First-principles data

formula & symmetry & case & functional & remark & result \\
\hline
Ag₄Hg₂Sn₂SOTe₆ & Cm, no. 8 & - & r2SCAN meta-GGA & doubtful: the gap is so narrow that the bands may be inverted & electron effective mass 0.07 m_e \\
WPt₂Ni₂ & C2/m, no. 12 & - & HSE06 hybrid DFT & - & theoretical E_gap 0.00 eV \\
MgScGa & P6₃/mmc, no. 194 & (101̄0) surface plane, t_film = 4.1 Å & optB88-vdW & - & work function Φ 3.52 eV \\
GaGeS₃ & P3̄1m, no. 162 & - & BEEF-vdW & - & median photon energy of the optical transitions 5.074 eV \\
Co₅Cu & P6̄m2, no. 187 & (112̄0) surface plane, t_film = 3.7 Å & HISS & doubtful: the run may have ended in a false, metastable or unconverged electronic or spin state & density of states N(E) averaged over approximately EF ± 0.2 eV 0.174 states/eV per atom; spin polarization P close to the Fermi level 18.99 %; largest local magnetic moment (spin contribution) 2.371 μB \\
Ca5Pb3 & P63/mcm & (10-11) surface, 7.8 Å film & PET-OMat-S (machine-learned potential) & - & specific surface energy 0.56 J/m^2 \\
CdCl2 & R-3m & sheet, 1 layer & HSE06@PBE & - & VBM depth below vacuum 8.92 eV \\
VTaO4 & I41md & neutral Ta vacancy, 36-atom cell, from the pure elements & r2SCAN+D3(BJ)-ATM & doubtful: it includes the strain energy of another functional's geometry & energy of formation 7.23 eV \\
monoclinic Ag₂CO₃ & - & Ni_C, 1 out of 6 & HSE06 hybrid DFT & - & theoretical gap between the highest occupied and lowest unoccupied levels 0.187 eV; largest local magnetic moment (spin contribution) 1.993 μB \\
Be₂SnSiAs₄ & I4̄, no. 82 & - & PET-MAD-S 1.6 (machine-learned potential) & - & compression modulus 70 GPa \\
KInO₂ & P6₃/mmc, no. 194 & (112̄0) surface plane, t_film = 5.0 Å & DFT (PBEsol) & - & electron affinity (EA) 2.57 eV \\
Mn₃Ir₂Se₈ & C2/m, no. 12 & - & r2SCAN meta-GGA & not the ground state & density of states N(E) averaged over approximately EF ± 0.4 eV 0.280 states/eV per atom; spin polarization P close to the Fermi level 49.81 %; largest local magnetic moment (spin contribution) 4.494 μB \\
PtPd₃Ga₄ & R3, no. 146 & Zn_Ga (next to 6 Ga, 6 Pd and 1 Pt), 1 out of 16 & SevenNet-0 (machine-learned potential) & - & substitution energy E_sub 0.07 eV \\
HfZr₂Cr₂N₅ & C2/m, no. 12 & - & PET-OMat-S (machine-learned potential) & - & isotropic shear modulus μ (Hill approximation) 106.0 GPa; VRH Young's modulus 274.4 GPa; Poisson's ratio (Hill) 0.295; speed of sound (longitudinal, polycrystalline) 6.684 km s⁻¹; isotropic aggregate VS 3.604 km s⁻¹; Debye temperature ΘD from the average sound velocity 540.4 K \\
Rb₂AgTaS₄ & Fddd, no. 70 & (0 1 0) surface plane, t_film = 16.9 Å & HSE06 hybrid DFT & - & VBM depth below vacuum 5.47 eV \\
K₂PuCl₆ & C2/m, no. 12 & - & DFT (PBEsol) & - & largest local magnetic moment (spin contribution) 4.278 μB \\